DFT results

[PBEsol] hexagonal InZr4MgC2 in #187, substitutional Sn on the In site, 1 in every 4 substituted: density of states within about 0.4 eV of the Fermi level = 0.543 states/eV per atom
[HSE06] hexagonal Hf2MgC in #194, substitutional Ag on the Mg site, 1 in every 8 substituted: density of states within about 0.4 eV of the Fermi level = 0.483 states/eV per atom
[HISS] Ca3Pd2 in R-3, neutral Ca-on-Pd antisite, 30-atom cell: density of states within about 0.4 eV of the Fermi level = 0.398 states/eV per atom
[r2SCAN+SOC] TiPt7 in C2/m, Mo substituting for Ti, 1 in 4: density of states within about 0.4 eV of the Fermi level = 0.851 states/eV per atom
[HISS] orthorhombic ScGe2 in #70: density of states within about 0.4 eV of the Fermi level = 0.323 states/eV per atom
[LDA] orthorhombic CuUCsS3 in #63, substitutional Cd on the Cu site, 16.7% Cd doping: density of states within about 0.4 eV of the Fermi level = 1.084 states/eV per atom, spin polarisation near the Fermi level = 95.72 %, net spin moment of the cell = 13 μB, largest spin moment on one atom = 1.878 μB
[HSE06] trigonal Al4Cu2AgIr in #156, neutral Al-on-Cu antisite defect (13-fold site), 32-atom supercell: density of states within about 0.4 eV of the Fermi level = 0.194 states/eV per atom
[HISS] tetragonal Zn4Cu3Ti in #123, neutral vacant Zn site, 32-atom supercell (remark: doubtful: the run may have ended in a false, metastable or unconverged electronic or spin state): density of states within about 0.4 eV of the Fermi level = 0.350 states/eV per atom
[r²SCAN] Co7Ge in Pmm2: density of states within about 0.4 eV of the Fermi level = 0.804 states/eV per atom, spin polarisation near the Fermi level = -63.62 %, largest spin moment on one atom = 1.911 μB
[HSE06] rhombohedral Ge6SiC in #160, neutral vacant Si site, 32-atom supercell: density of states within about 0.4 eV of the Fermi level = 0.087 states/eV per atom
[PBEsol] Y3Sc3P2As3Sb in Cm: density of states within about 0.4 eV of the Fermi level = 0.159 states/eV per atom, shear modulus (Hill average) = 52.07 GPa, Young's modulus (Hill average) = 129.8 GPa, highest zone-centre vibration of the computed cell = 314.2 cm⁻¹, energy of mixing from Sc6P2As3Sb and Y6P2As3Sb in the C2/m structure = 27.05 meV/atom, Poisson's ratio (Hill average) = 0.246
[PBEsol] A15 SnV3, substitutional As on the Sn site, 1 in every 8 substituted: density of states within about 0.4 eV of the Fermi level = 1.257 states/eV per atom
[r2SCAN+D3(BJ)] tetragonal Nb3B2 in #127, substitutional S on the B site, 1 in every 12 substituted: density of states within about 0.4 eV of the Fermi level = 0.283 states/eV per atom
[PBEsol] MgAgCu2 in I-4m2, neutral Cu vacancy (site 2 of 2), 32-atom cell: density of states within about 0.4 eV of the Fermi level = 0.296 states/eV per atom
[r2SCAN+rVV10] Mo2V2S5Se3 in Pm, neutral Se-on-Mo antisite (next to 6 S), 24-atom cell: density of states within about 0.4 eV of the Fermi level = 0.443 states/eV per atom
[r²SCAN] monoclinic Ta2Ti4C5 in #12: density of states within about 0.4 eV of the Fermi level = 0.314 states/eV per atom
[BEEF-vdW] TiWCo5RuAl4 in Pmmm: density of states within about 0.4 eV of the Fermi level = 0.511 states/eV per atom, spin polarisation near the Fermi level = 25.76 %, largest spin moment on one atom = 0.722 μB
[LDA] triclinic ordered Ge1.5Si2.5C3 in #1, substitutional S on the C site (site 6 of 6), 1 in every 12 substituted: density of states within about 0.4 eV of the Fermi level = 0.153 states/eV per atom
[PBEsol] tetragonal Hf3Ge2 in #127, substitutional La on the Hf site (4-fold site), 1 in every 18 substituted: density of states within about 0.4 eV of the Fermi level = 0.636 states/eV per atom
[r2SCAN+rVV10] tetragonal Co2FeW in #123, substitutional Mn on the Fe site, 1 in every 8 substituted: density of states within about 0.4 eV of the Fermi level = 0.563 states/eV per atom, spin polarisation near the Fermi level = -18.43 %, net spin moment of the cell = 16.29 μB, largest spin moment on one atom = 2.260 μB
[HSE06] cubic PtIrGe in #216, substitutional Cu on the Pt site, 1 in every 8 substituted: density of states within about 0.4 eV of the Fermi level = 0.268 states/eV per atom
[HSE06] rhombohedral YLaAsSb in #160: density of states within about 0.4 eV of the Fermi level = 0.091 states/eV per atom
[HISS] cubic In2Au in #225, substitutional Be on the In site, 1 in every 16 substituted (remark: doubtful): density of states within about 0.4 eV of the Fermi level = 0.248 states/eV per atom
[r2SCAN+rVV10] SrCu3Ge2 in P63/mmc, Ni substituting for Cu (7-fold site), 1 in 18: density of states within about 0.4 eV of the Fermi level = 0.384 states/eV per atom
[r²SCAN] famatinite Cu3SbS4, substitutional N on the S site, 6.25% N doping: density of states within about 0.4 eV of the Fermi level = 0.321 states/eV per atom
[r2SCAN+SOC] La2PtPd5 in Pbam, neutral La vacancy, 32-atom cell: density of states within about 0.4 eV of the Fermi level = 0.537 states/eV per atom
[r2SCAN+D3(BJ)] orthorhombic Ir2Ti3Si3 in #63: density of states within about 0.4 eV of the Fermi level = 0.595 states/eV per atom
[LDA] hexagonal Al6FeSi2 in #189: density of states within about 0.4 eV of the Fermi level = 0.368 states/eV per atom
[HSE06] rhombohedral InCuPd2Sc4 in #166: density of states within about 0.4 eV of the Fermi level = 0.502 states/eV per atom
[AM05] trigonal Zn2Cu2Ca3Sb4 in #164: density of states within about 0.4 eV of the Fermi level = 0.125 states/eV per atom
[r²SCAN] Pd12CuSn6 in R-3, neutral N interstitial, 38-atom cell: density of states within about 0.4 eV of the Fermi level = 0.344 states/eV per atom
[BEEF-vdW] Sc6Rh5Ge in Immm: density of states within about 0.4 eV of the Fermi level = 0.524 states/eV per atom